Simulation summary

Task: estimate the HSE06 hybrid DFT result for BaHfN2 in I-42d (with the lattice vectors of BaTiN2).
Answer: mean distance to the nearest neighbour 2.157 Å and mean distance from the Hf site to its 4 nearest neighbours 2.008 Å

Q: What does HSE06 hybrid DFT give for half-Heusler MnCoTe?
A: The volume is 17.1 Å³ per atom.

Q: What does HSE06 hybrid DFT give for Ta2Ti2Ru in I4/mmm?
A: The calculated band gap is 0.00 eV.

Task: estimate the HSE06 hybrid DFT result for La3ZnIn2 in P4/mmm.
Answer: volume 29.7 Å³ per atom

Task: estimate the DFT-LDA result for hexagonal BN (-1.5% [1-100] uniaxial strain).
Answer: lowest optical phonon at the zone centre (negative if imaginary) 56.15 cm⁻¹

Q: What does HSE06 hybrid DFT give for Au2NiGa in P4/mmm?
A: The calculated band gap is 0.00 eV.

Task: estimate the DFT (PBEsol) result for Au4CuSi in P4/mmm.
Answer: resistivity times mean free path, ρλ (along c) 9.191 10⁻¹⁶ Ω m²

Task: estimate the HSE12s result for MgInCu3Ag in R3m.
Answer: density of states within about 0.2 eV of the Fermi level 0.372 states/eV per atom

Task: estimate the MACE-MPA-0 (machine-learned potential) result for CaAg2Sn2 in Fmmm.
Answer: volume 25.1 Å³ per atom

Q: What does r2SCAN meta-GGA give for Ag3ZrF7 in Cm?
A: The lowest optical phonon at the zone centre (negative if imaginary) is 19.39 cm⁻¹.

Task: estimate the HSE06 hybrid DFT result for Sc6AlN7 in Immm (-0.8% isotropic strain within the (001) plane).
Answer: lowest optical phonon at the zone centre (negative if imaginary) 79.95 cm⁻¹

Q: What does DFT (PBEsol) give for Ti4NbCo in P4/mmm (+6.75% shear strain between [001] and [100]) (remark: without LO-TO splitting)?
A: The highest zone-center phonon is 302 cm⁻¹.